Q: What does r²SCAN give for tetragonal Au4La (I4/mmm)?
A: The calculated band-gap energy is 0.00 eV.

Task: estimate the r2SCAN+rVV10 result for rhombohedral CrK3Pu3S8 (R-3m).
Answer: avg. Bader charge (K) 0.81 e, avg. Bader charge (Cr) 1.43 e, avg. Bader charge (Pu) 1.87 e and avg. Bader charge (S) -1.19 e

Task: estimate the r2SCAN+rVV10 result for orthorhombic Cl2PS4Tl5 (Amm2).
Answer: zz component of the P electric-field-gradient tensor in its principal axis system -0.39 ×10²¹ V/m², ηQ(P) 0.06, zz component of the Cl electric-field-gradient tensor in its principal axis system -2.89 ×10²¹ V/m², ηQ(Cl) 0.12, Cl quadrupolar coupling constant CQ (absolute value) 5.70 MHz and highest zero-field quadrupole resonance frequency of the Cl nuclei 2.86 MHz

Q: What does r²SCAN give for monoclinic barium selenite (BaSeO3) (P21/m)?
A: The V/N is 17.5 A^3/atom.

Q: What does r2SCAN+rVV10 shifted to the HSE06 gap give for YSiTe3 (P-31m)?
A: The refractive index n (λ → ∞) is 2.84, the clamped-ion dielectric permittivity ε(∞) is 8.09, the index of refraction at 589 nm is 3.40, the double refraction at long wavelengths is 0.298, the 589 nm birefringence is 0.505 and the E_onset (direct absorption, α = 1/μm) is 1.89 eV.

Q: What does r2SCAN+rVV10 give for C8H7BF4O2Si (P-1)?
A: The energy above the convex hull is 436 meV/atom, the cohesive energy is 5.03 eV atom⁻¹ and the mass per unit volume is 1.65 g/cm3.

Task: estimate the r2SCAN+U result for trigonal Ce2Cl6Cs (P-31m).
Answer: single-crystal elastic constant C11 21.0 GPa, single-crystal elastic constant C12 12.9 GPa, single-crystal elastic constant C13 7.7 GPa, single-crystal elastic constant C33 8.3 GPa, single-crystal elastic constant C44 5.2 GPa and single-crystal elastic constant C15 2.1 GPa

Task: estimate the r²SCAN result for orthorhombic Al2CoIr2ZnZr3 (Amm2).
Answer: heat of formation -0.75 eV atom⁻¹